With r2SCAN+rVV10, we obtain for CsDy(C2O4)(SO4)·H2O [P21/c, No. 14] a valence-band separation Ev1 − Ev2 of 0.00 eV.
With r2SCAN meta-GGA, we obtain for ZrFe3Ge2 [P63/mmc, No. 194] a ρλ figure of merit along the worst transport axis of 22.5 ×10⁻¹⁶ Ω m².
Calculations on LaY2PuO8 [Cmmm, No. 65] with HSE06 hybrid DFT yield a theoretical minimum direct energy gap of 2.14 eV.
With r2SCAN meta-GGA, we obtain for Ti2RhIn [P4/mmm] a principal EFG component Vzz at the In site of -11.2 ×10²¹ V/m², a quadrupole asymmetry parameter for indium of 0.00, an absolute value of eQV_zz/h at the indium nucleus of 209 MHz and a frequency of the uppermost In NQR line of 34.9 MHz.
With r2SCAN meta-GGA, we obtain for MgIr2Al [Fm-3m, No. 225] a volume-normalised absorption cross-section of a small spherical particle in water over 400–700 nm of 19 μm²/μm³ and a volume-normalised absorption cross-section of a small spherical particle in water over 700–1350 nm of 9.9 μm²/μm³.
With r2SCAN meta-GGA, we obtain for Mn7GaN2 [P4/mmm, No. 123] a g(EF) of 0.45 per eV per atom.
With r2SCAN meta-GGA, we obtain for Li8Cu5O10 [Cm, No. 8] a maximum sphere-projected spin moment of 0.62 Bohr magnetons.
With r2SCAN meta-GGA, we obtain for Zr3Cu4Si2 [P-62m, No. 189] a ρλ figure of merit along the worst transport axis of 31.9 ×10⁻¹⁶ Ω m².
Calculations on 121Sb Mössbauer spectroscopy of RbSbF5 [P1, No. 1] with r2SCAN meta-GGA yield an average isomer shift relative to InSb of 3.20 mm/s.
With r2SCAN+rVV10, we obtain for C16H14CuO6 [P21/c] a V/N of 9 A^3/atom.
Calculations on Bi3Te4 [R-3m, No. 166] with r2SCAN+rVV10 yield an average net Bader charge per Bi atom of 0.66 e and an average net Bader charge per Te atom of -0.49 e.
With r2SCAN meta-GGA, we obtain for VGe [P213, No. 198] a shear modulus of 77.5 GPa, a tensile modulus of 201 GPa, a Poisson's coefficient ν of 0.30, a crystallographic density Dx of 7.23 g/cm³, a bulk modulus B of 168 GPa and a Ranganathan–Ostoja-Starzewski anisotropy index of 0.06.
With r2SCAN shifted to the HSE06 gap, we obtain for FrLi3Cl4 [Cmcm, No. 63] a photon energy at which the direct absorption coefficient reaches 1 μm⁻¹ of 6.66 eV, a theoretical energy difference ΔE (absorption onset minus band gap) of 0.12 eV, a photon energy at which the direct absorption coefficient reaches 10 μm⁻¹ of 7.52 eV, a direct-transition absorption coefficient α(589 nm) of 0.00 per μm and a theoretical maximum power conversion efficiency of a 0.5 μm thick solar cell from direct absorption of 0.0 %.
Calculations on Sr4GaNbO8 [P21/c, No. 14] with r2SCAN shifted to the HSE06 gap yield a RI at 589 nm (almost normal to the bc plane) of 1.92, a refractive index for 589 nm light polarised parallel to the b-axis of 1.95 and a principal index of refraction at λ = 589 nm with vibration direction 4° from c of 1.95.
With r2SCAN+rVV10, we obtain for NbVSe4 [P-6m2, No. 187] a μ_Nb of 0.51 Bohr magnetons and a μ_V of 1.09 Bohr magnetons.
With r2SCAN meta-GGA, we obtain for CaSiB [P-6m2] a wavelength at the reflectance minimum of 540 nm and a reflectance at the dip minimum of 24 %.